Simulation summary

r2SCAN meta-GGA predicts that hexagonal HfCr2 (P6_3/mmc) has a states at Fermi level with spin-orbit coupling of 0.59 per eV per atom and a cohesive energy with spin-orbit coupling of 4.23 eV/atom.
r2SCAN meta-GGA gives rhombohedral Rb2Sc(IO3)6 (R-3) a states at Fermi level with spin-orbit coupling of 0.35 per eV per atom.
r2SCAN+rVV10 predicts that AuCH5SBr3 (P1) has a states at Fermi level with spin-orbit coupling of 0.05 per eV per atom.
r2SCAN meta-GGA gives hexagonal HfRhIn (P-62m) a states at Fermi level with spin-orbit coupling of 0.48 per eV per atom.
r2SCAN meta-GGA predicts that Hf2FeB2 (P4/mbm) has a states at Fermi level with spin-orbit coupling of 0.32 per eV per atom and a cohesive energy with spin-orbit coupling of 6.46 eV/atom.
r2SCAN meta-GGA predicts that tetragonal AuAs (P4_2/mmc) has a states at Fermi level with spin-orbit coupling of 0.16 per eV per atom.
r2SCAN meta-GGA predicts that hexagonal Ti6PtAl2 (P-62m) has a states at Fermi level with spin-orbit coupling of 0.87 per eV per atom and a cohesive energy with spin-orbit coupling of 4.93 eV/atom.
r2SCAN meta-GGA predicts that hexagonal Hg2Tl6Sb (P-62m) has a states at Fermi level with spin-orbit coupling of 0.28 per eV per atom.
r2SCAN meta-GGA predicts that Ca4AuZn2 (I4/mmm) has a states at Fermi level with spin-orbit coupling of 0.58 per eV per atom.
r2SCAN meta-GGA predicts that tetragonal TiAu2 (I4/mmm) has a states at Fermi level with spin-orbit coupling of 0.44 per eV per atom.
r2SCAN meta-GGA predicts that tetragonal ScMnAu4 (P4/mmm) has a states at Fermi level with spin-orbit coupling of 0.36 per eV per atom.
r2SCAN meta-GGA gives tetragonal Hf4Zr5 (I4/mmm) a states at Fermi level with spin-orbit coupling of 1.36 per eV per atom and a cohesive energy with spin-orbit coupling of 5.71 eV/atom.
r2SCAN meta-GGA predicts that triclinic Co5Ni4Ir (P1) has a states at Fermi level with spin-orbit coupling of 0.75 per eV per atom and a cohesive energy with spin-orbit coupling of 4.78 eV/atom.
r2SCAN+rVV10 predicts that trigonal Ta3Se2S4 (P3m1) has a states at Fermi level with spin-orbit coupling of 0.51 per eV per atom.
r2SCAN meta-GGA gives rhombohedral CePuMg2Hg4 (R-3m) a states at Fermi level with spin-orbit coupling of 0.67 per eV per atom.
r2SCAN meta-GGA predicts that orthorhombic InSn3 (Immm) has a states at Fermi level with spin-orbit coupling of 0.41 per eV per atom.
r2SCAN meta-GGA predicts that V3WCr4 (P4/mmm) has a states at Fermi level with spin-orbit coupling of 0.75 per eV per atom and a cohesive energy with spin-orbit coupling of 4.38 eV/atom.
r2SCAN meta-GGA gives tetragonal CaIr2Al9 (I4_1/amd) a states at Fermi level with spin-orbit coupling of 0.39 per eV per atom and a cohesive energy with spin-orbit coupling of 4.49 eV/atom.
r2SCAN+U gives orthorhombic Bi2FeF11 (Ibam) a states at Fermi level with spin-orbit coupling of 0.13 per eV per atom.
r2SCAN meta-GGA gives tetragonal Pt2NiIn (I4/mmm) a states at Fermi level with spin-orbit coupling of 0.57 per eV per atom.
r2SCAN meta-GGA predicts that orthorhombic HfNb3 (Immm) has a states at Fermi level with spin-orbit coupling of 1.42 per eV per atom and a cohesive energy with spin-orbit coupling of 6.23 eV/atom.
r2SCAN meta-GGA gives La2MgPt3P4 (P-4m2) a states at Fermi level with spin-orbit coupling of 0.27 per eV per atom and a cohesive energy with spin-orbit coupling of 4.97 eV/atom.
r2SCAN meta-GGA predicts that BaPtPb3 (I4mm) has a states at Fermi level with spin-orbit coupling of 0.30 per eV per atom.
r2SCAN meta-GGA gives tetragonal ThNiPH (P4/nmm) a states at Fermi level with spin-orbit coupling of 0.09 per eV per atom.